## Ge5Si (space group P31m)
PET-OMAD-S (machine-learned potential) results
C<sub>44</sub>: 37.56 GPa
Poisson's ratio (Hill): 0.242
empirically estimated Vickers hardness: 6.581 GPa

## Ba2Pd4ZnAs3 (space group P-4m2)
r²SCAN results
density of states N(E) averaged over approximately E<sub>F</sub> ± 0.4 eV: 0.476 states/eV per atom

## Rb2SbF5 (space group Cmcm)
LDA results
average electron effective mass: 1.09 mₑ

## Cs<sub>2</sub>KRhCl<sub>6</sub> (space group Fm-3m, No. 225), (1 1 0) facet, 11.2-Å-thick slab
r²SCAN results
ionization potential (IP): 5.76 eV

## InAlPSb (space group Cc, No. 9), (0 1 0) facet, 12.7-Å-thick slab
PBEsol+D3(BJ) results
electron affinity (EA): 3.92 eV

## ZrNbRu<sub>2</sub> (space group P4/mmm, No. 123), neutral antisite Nb on the Ru sublattice (Nb<sub>Ru</sub>), 32 atoms per supercell, pure elements as reference
PET-OMAD-S (machine-learned potential) results
formation energy E<sub>f</sub>: 0.35 eV

## IrCoPt (space group I4mm, No. 107), Mn substituting for Ir (Mn<sub>Ir</sub>), 1 out of 18
r²SCAN results
lattice parameter a: 2.703 Å
length of lattice vector c: 11.16 Å
average distance from the dopant site to its 12 nearest neighbors: 2.697 Å
ΔV<sub>atom</sub>/V<sub>atom</sub>: 0.097 %

## Rh<sub>2</sub>WO<sub>6</sub> (space group P4<sub>2</sub>/mnm, No. 136), (0 0 1) facet, 18.0-Å-thick slab
PBEsol results
electron work function: 4.42 eV